According to r2SCAN, an O atom (bonded to 2 In and 2 Zn; 3.27 Å from the defect) at an O vacancy (charge +2; the missing O was bonded to 2 Ga and 2 Zn; nearest metals Ga at 2.1 Å, Zn at 2.2 Å, Zn at 2.3 Å, Ga at 2.4 Å and In at 3.4 Å) in InGaZnO$_{4}$ quenched into the amorphous state at 3 K ps⁻¹ (remark: such values missed their lab check; a learned potential made the glass; the sign means little, as η is near 1) has a ¹⁷O NMR quadrupolar coupling parameter C_Q of -1.88 MHz and a η$_{Q}$ of 0.97. According to HSE06, C$_{B}$–C$_{B}$ in h-boron nitride (P6$_{3}$/mmc, #194) (at the measured lattice, charge +1, spin 1/2, about C2v symmetry, nucleus: B with 3 N at 1.43 to 1.47 Å, 2.51 Å from the atom with the most spin, mean of 2 alike) (remark: in a test radical the isotropic part was over 25% off the all-electron value) has an isotropic hyperfine parameter a for ¹¹B of -0.78 MHz and an A$_{dip}$(¹¹B) (A∥ = A$_{iso}$ + 2A_dip) of -0.92 MHz. At the DD-PBE0 on HSE06 geometries level, As on C's site next to interstitial C in C (Fd-3m) (charge +2, spin 1/2, about Cs symmetry, nucleus: As with 4 C at 1.78 to 1.82 Å, part of the defect, 2.35 Å from the atom with the most spin) (remark: the isotropic part lacks core polarization) shows a ⁷⁵As isotropic hfcc of -35.7 MHz and a ⁷⁵As anisotropic HFCC (A∥ − A$_{iso}$)/2 of -3.69 MHz. At the rev-vdW-DF2 level, Si$_{3}$H$_{8}$(ads) → SiH$_{3}$SiHSiH$_{3}$(ads) + H(ads) on Si-terminated PtSi(011), axes b < a < c, at an F precoverage of 5.1 nm⁻² (in-plane cell area 1.58 nm²) (remark: this method missed its lab check on clean surfaces' barriers; any barrier to entering the layer is left out) shows an apparent activation barrier, referenced to the gas-phase reactant of -0.15 eV. At the r2SCAN + T-matrix and Boltzmann transport level, Co$_{i}$ in germanium-I (defect charge +1, spin moment 2 μ$_{B}$, concentration 1·10²⁰ cm⁻³, neglecting scattering by free electrons and holes) (remark: this method missed its lab check on dopants that give free carriers; leaves out scattering by the defect's spin or reorientation) shows a lattice thermal conductivity κ$_{L}$ at 200 K of 68.5 W/m-K, a lattice thermal conductivity κ$_{L}$ at 400 K of 35.6 W/m-K and a lattice thermal conductivity κ$_{L}$ at 600 K of 24.0 W/m-K. According to optB86b-vdW on r2SCAN geometries, vacancy-mediated migration of K in tetragonal copper dialuminide (I4/mcm, #140) (substitutional on the Al site, paired with an Al vacancy, chemical potentials limited by the elemental phases or spontaneous vacancy formation, competing compounds neglected) (remark: the same calculation in r2SCAN missed its lab check; diffusion in real samples may be far faster) has an activation energy of diffusion with equilibrium vacancies, Cu-rich of 1.64 eV and an activation energy of diffusion with equilibrium vacancies, Al-rich of 1.88 eV. According to r2SCAN, V_O–2H complex near the interface of a-HfO$_{2}$ on a-Al$_{2}$O$_{3}$ (0.1 angstroms inside the Al$_{2}$O$_{3}$ (amorphous) from interface 1) (remark: one site in one model; a lower structure may be missing; the passivant doesn't stay bonded at the defect; includes a wider rearrangement of the stack; not checked against measurements) has a total binding energy with respect to 2 isolated H atoms (positive = stable), Fermi level at the a-HfO$_{2}$ valence band edge of 9.18 eV and an energy required to remove 2 H as free atoms, with E$_{F}$ at the mid-gap of amorphous HfO$_{2}$ of 4.74 eV. At the HSE06 level, S on Si's site next to interstitial Ni in diamond cubic Si (Fd-3m) (charge +1, spin 1/2, about C1 symmetry, nucleus: Si with 4 Si at 2.34 to 2.36 Å, 7.01 Å from the atom with the most spin) (remark: the isotropic part lacks core polarization) shows an isotropic HFCC of ²⁹Si of -16.9 MHz and an A$_{dip}$(²⁹Si) (A∥ = A$_{iso}$ + 2A_dip) of -0.83 MHz. According to r2SCAN, Ga$_{Ge}$–Sb$_{Ge}$ in argutite (germanium(IV) oxide) (charge 0, atom: Ga with 6 O at 1.90 to 1.97 Å, part of the defect) has a ground-state Bader charge of Ga of 2.04 e. At the transition-state theory on r2SCAN+rVV10 level, the reaction Ge-Ge + CH3OH → Ge-OCH3 + H-Ge of one molecule with one Ge-Ge bond in amorphous GeSe (at one 2.52 Å bond picked for a low transition state and for a low product, with the attacked Ge bonded to 3 Se and 1 Ge, and the leaving Ge to 2 Se and 2 Ge at angles of 96°, 102° and 140° to the bond) (remark: not checked against measurements; a learned potential made the glass; other bonds change too; a higher saddle may lie on the way; no tunnelling or back reaction) shows a log₁₀(k$_{0}$/s⁻¹) at 900 °C, with the zero-point term absorbed into the prefactor k$_{0}$ of 13.5. At the r2SCAN level, an extra Sn atom in amorphous HfO2 (charge +3, mean over cells' lowest sites) (remark: this method missed its lab check; a learned potential made the glass) shows a shortest Sn–X distance (X = any atom) of 2.05 Å. At the harmonic transition-state theory on optB88-vdW//rev-vdW-DF2 level, dissociation of adsorbed CH$_{3}$CH$_{2}$CH$_{2}$N(CH$_{3}$)CH$_{3}$ into CH$_{3}$CHCH$_{2}$N(CH$_{3}$)CH$_{3}$* and H* on Al-terminated Ni$_{2}$Al$_{3}$(10$\bar{1}$1) (remark: the same calculation in rev-vdW-DF2 missed its lab check on barriers) shows a log10(k$_{1}$/s⁻¹), forward step, T = 200 °C of 3.1, a log10(k$_{1}$/s⁻¹), forward step, T = 300 °C of 4.6, a log10(k$_{1}$/s⁻¹), forward step, T = 400 °C of 5.8, a log10(k$_{rev}$/s⁻¹) at 300 °C, per site at unit coverages of -2.0 and a log10 of the probability of reaction per surface impingement from the gas at 300 °C of -3.1.